Task: estimate the PBEsol result for P21/c HfO2 with 6.25% of the cations replaced by Y and 6.25% by Nb (clamped to the polar phase's (001) plane at 0% biaxial strain, in its own lowest orientation, one quasi-random Hf28Y2Nb2O64 cell) (remark: not checked against measurements).
Answer: shortest axis of the pseudocubic unit cell 5.029 Å, intermediate pseudocubic lattice parameter 5.236 Å and largest of the three pseudocubic cell lengths 5.268 Å

Task: estimate the r2SCAN result for an In atom (bonded to 5 O; 3.97 Å from the defect) at an O vacancy holding one H (charge -1; as H on metal; the missing O was bonded to 1 In, 1 Ga and 1 Zn; nearest metals In at 1.9 Å, Ga at 2.1 Å, Zn at 2.1 Å, Ga at 2.8 Å and Ga at 3.2 Å) in amorphous InGaZnO4 (remark: not checked against measurements; a learned potential made the glass; it may ionize in a larger cell; metals trap two of the electrons, and in HSE06 such forms are almost never as stable as charge +1; without the cell's charged background, about 0.2 eV higher per unit of positive charge; with the core hole its sign may differ).
Answer: initial-state contribution to the In 1s binding energy shift from the average over In atoms in the defect-free film 0.19 eV and initial-state chemical shift of the In 1s XPS binding energy from the same atom's defect-free value -0.08 eV